Simulation summary

GGA-PBEsol run on Cu [Fm-3m], Ti on Cu's site at the 1/2⟨110⟩ edge dislocation, Burgers vector 1/2⟨110⟩, line along ⟨112⟩, glide plane (111), one defect per 8.7 Å of line finished: bulk value of the shortest Ti bond length = 2.56 Å, Lowdin charge of Ti, bulk = -0.10 e
r2SCAN meta-GGA run on SiC [P63mc, no. 186], Si-site Ti impurity at the basal 90° Shockley partial dislocation with C core, 4H polytype, Burgers vector 1/3⟨1-100⟩, line along ⟨11-20⟩, glide plane (0001), core structure: glide set, with the double-period reconstruction, one defect per 12.3 Å of line finished: nearest-neighbour distance of Ti in the bulk, charge state 0 = 2 Å, Löwdin atomic charge on Ti in the bulk (q = 0) = 1.18 e, relaxation volume in the bulk, charge state 0 = 5.3 Å^3
GGA-PBEsol run on Ta [Im-3m, no. 229], substitutional Ti (Ta site) at the 1/2⟨111⟩ dislocation of screw character, Burgers vector 1/2⟨111⟩, line along ⟨111⟩, one defect per 8.5 Å of line finished: nearest-neighbor distance of Ti at the dislocation core = 2.76 Å, q_Löwdin(Ti) at the dislocation core = 0.37 e, distance of the lowest-energy site from the dislocation core centre = 1.4 Å, excess Voronoi cell volume at its preferred segregation site in the solute-free core = 2.5 %
GGA-PBEsol run on W [Im-3m], Ti on W's site at the 1/2⟨111⟩ edge dislocation, Burgers vector 1/2⟨111⟩, line along ⟨112⟩, glide plane (110), one defect per 7.7 Å of line finished: bulk value of the shortest Ti bond length = 2.73 Å, Lowdin charge of Ti, bulk = 0.30 e
GGA-PBEsol run on Mo [Im-3m], Ti on Mo's site at the 1/2⟨111⟩ screw dislocation, Burgers vector 1/2⟨111⟩, line along ⟨111⟩, one defect per 8.1 Å of line finished: nearest-neighbor distance of Ti at the dislocation core = 2.67 Å, q_Löwdin(Ti) at the dislocation core = 0.28 e, distance of the lowest-energy site from the dislocation core centre = 10.4 Å, excess Voronoi cell volume at its preferred segregation site in the solute-free core = -0.2 %
GGA-PBEsol run on Ru [P63/mmc, no. 194], Ti_Ru at a basal <a>-type edge dislocation, Burgers vector 1/3⟨11-20⟩, line along ⟨1-100⟩, glide plane (0001), one defect per 9.3 Å of line finished: bulk value of the shortest Ti bond length = 2.65 Å, Lowdin charge of Ti, bulk = 0.34 e